| formula | symmetry | system | theory | linear thermal expansion coefficient at 300 K from molecular dynamics with a universal interatomic potential [×10⁻⁶ K⁻¹] |
|---|---|---|---|---|
| Zr₃O | R-3c, No. 167 | temperature: 1200 | PET-MAD, by classical dynamics at 300 K | 8.9 |
| Hf₂Co₃Ni₄ | C2/m, No. 12 | temperature: 1600 | PET-OMat, by classical dynamics at 300 K | 11.9 |
| Ta2V2C3 | C2/m | temperature: 1600 | PET-MAD, by classical dynamics at 300 K | 6.8 |
| CuAg | P4/nmm | temperature: 800 | PET-MAD, by classical dynamics at 300 K | 22.9 |
| Zr₄AlN₂ | Cmcm, No. 63 | temperature: 1600 | PET-MAD, by classical dynamics at 300 K | 9.9 |
| ScHf₂Sb | Cmcm, No. 63 | temperature: 1800 | PET-MAD, by classical dynamics at 300 K | 9.2 |